DFT results

* TbRh2B2C(001) (I4/mmm), B termination above 2 Rh and, on the other side, TbC termination above B: r²SCAN average surface energy 2.03 J m⁻², average of the principal surface stresses (mean of both faces, tension positive) 1.4 N/m
* La14MgIn(101) (P4/mmm), La7In termination above La7Mg and, on the other side, La7Mg termination above La7In: r²SCAN average surface energy 0.72 J m⁻², average of the principal surface stresses (mean of both faces, tension positive) 0.4 N/m
* CePdIn4 (Cmcm), (010) surface, ending in half a plane of In over In: r²SCAN average surface energy 0.88 J m⁻², average of the principal surface stresses (mean of both faces, tension positive) 0.9 N/m
* In2Ti5N3 (R-3m), (0001) surface, ending in Ti over N and, on the other side, ending in In over Ti and N: r²SCAN average surface energy 1.91 J m⁻², average of the principal surface stresses (mean of both faces, tension positive) 1.9 N/m
* Tm3Ni6Al2(110) (Im-3m), 2 Tm termination above 5 Ni and, on the other side, Tm2Ni2Al2 termination above 2 Tm: r²SCAN average surface energy 1.65 J m⁻², average of the principal surface stresses (mean of both faces, tension positive) 1.3 N/m
* W10O29(10-1) (P2/m), O termination above O, O, O, WO, O, O, WO, O, W, O, WO, WO and O and, on the other side, O termination above O, O, WO, O, O, WO, O, W, O, WO, WO and 2 O: r²SCAN average surface energy 0.97 J m⁻², average of the principal surface stresses (mean of both faces, tension positive) 2.9 N/m
* SrAu2Sn2 (P4/nmm), (001) surface, ending in half a plane of Au over Sr and, on the other side, ending in half a plane of Au over 2 Sn: r²SCAN average surface energy 0.84 J m⁻², average of the principal surface stresses (mean of both faces, tension positive) 0.4 N/m
* Hf6N5(001) (C2/m), 2 N termination above 3 Hf and, on the other side, 3 Hf termination above 3 N: r²SCAN average surface energy 2.50 J m⁻², average of the principal surface stresses (mean of both faces, tension positive) 0.0 N/m